Computed values

formula	space group	case	functional	remark	result
tetragonal Ge3Pb	P-4m2, No. 115	at the lattice parameters of SnGe3	LAK	-	D(E) averaged from about 0.2 eV below to about 0.2 eV above E_F 0.059 states/eV per atom
tetragonal Ge2Y	I4/mmm, No. 139	-	DFT (LDA)	-	D(E) averaged from about 0.2 eV below to about 0.2 eV above E_F 0.377 states/eV per atom; mean Fermi velocity ⟨v_F⟩ 7.246 10⁵ m/s
CaIr2B2	Fddd	on the lattice of SrIr2B2	DFT-r2SCAN	-	D(E) averaged from about 0.2 eV below to about 0.2 eV above E_F 0.156 states/eV per atom
rhombohedral AsCdGaO	R3m, No. 160	-	DFT-HSE06	-	D(E) averaged from about 0.2 eV below to about 0.2 eV above E_F 0.044 states/eV per atom
orthorhombic La2MgNa	Pmm2, No. 25	-	DFT-r2SCAN	-	D(E) averaged from about 0.2 eV below to about 0.2 eV above E_F 0.909 states/eV per atom; mean Fermi velocity ⟨v_F⟩ 3.724 10⁵ m/s; unscreened plasma energy averaged over polarisation directions 4.093 eV; ρ_0λ averaged over transport directions 15.11 10⁻¹⁶ Ω m²
B5N2P2Sb	R3m	-	optB88-vdW	doubtful	D(E) averaged from about 0.2 eV below to about 0.2 eV above E_F 0.142 states/eV per atom
Ta2WAl3	R-3m	on the lattice of Hf2WAl3	r2SCAN+SOC	-	D(E) averaged from about 0.2 eV below to about 0.2 eV above E_F 0.574 states/eV per atom
tetragonal CuFePd2	P4/mmm, No. 123	under uniaxial strain of -1.5% in the [001] direction	r2SCAN+rVV10	-	D(E) averaged from about 0.2 eV below to about 0.2 eV above E_F 0.586 states/eV per atom; mean Fermi velocity ⟨v_F⟩ 4.862 10⁵ m/s; spin polarization near the Fermi level -59.05 %; maximum spin magnetic moment on a single atom 3.363 μB; energy relative to the unstrained structure 0.493 meV/atom; uniaxial stress (+ tensile, − compressive) -0.770 GPa
cubic CoCuMo6	Pm-3, No. 200	-	HISS	-	D(E) averaged from about 0.2 eV below to about 0.2 eV above E_F 0.591 states/eV per atom; spin polarization near the Fermi level 5.54 %
tetragonal FeMnZn4	P4/mmm, No. 123	under uniaxial strain of -0.8% in the [100] direction	DFT (LDA)	-	D(E) averaged from about 0.2 eV below to about 0.2 eV above E_F 0.568 states/eV per atom; spin polarization near the Fermi level -22.67 %; maximum spin magnetic moment on a single atom 2.762 μB
monoclinic P4ReTaW2	C2, No. 5	-	revTPSS	-	D(E) averaged from about 0.2 eV below to about 0.2 eV above E_F 0.422 states/eV per atom
orthorhombic CNVW3	Imm2, No. 44	(010)-plane biaxial strain: -1.5%	DFT-PBEsol	-	D(E) averaged from about 0.2 eV below to about 0.2 eV above E_F 0.396 states/eV per atom; energy relative to the unstrained structure 13.24 meV/atom; mean in-plane stress (negative in compression) -12.62 GPa
monoclinic SbSc4Te4	C2/m, No. 12	ε = -3% along [001], all other strain components zero	DFT-HSE06	-	D(E) averaged from about 0.2 eV below to about 0.2 eV above E_F 0.262 states/eV per atom; energy relative to the unstrained structure 6.442 meV/atom; uniaxial stress (+ tensile, − compressive) -2.596 GPa
Ge3S3Se2Te	P3m1	-	optPBE-vdW	-	D(E) averaged from about 0.2 eV below to about 0.2 eV above E_F 0.343 states/eV per atom
tetragonal PdPt	I41/amd, No. 141	-	DFT-r2SCAN	-	D(E) averaged from about 0.2 eV below to about 0.2 eV above E_F 1.856 states/eV per atom; mean Fermi velocity ⟨v_F⟩ 2.884 10⁵ m/s; unscreened plasma energy averaged over polarisation directions 6.347 eV; Drude ħω_p (ab-plane component) 6.706 eV; free-carrier plasma energy in the c direction 5.559 eV; ρ_0λ averaged over transport directions 4.962 10⁻¹⁶ Ω m²
ZrCd2	Fddd	on the lattice of ZrSn2	DFT-PBEsol	-	D(E) averaged from about 0.2 eV below to about 0.2 eV above E_F 1.161 states/eV per atom; unscreened plasma energy averaged over polarisation directions 3.363 eV; ρ_0λ averaged over transport directions 14.12 10⁻¹⁶ Ω m²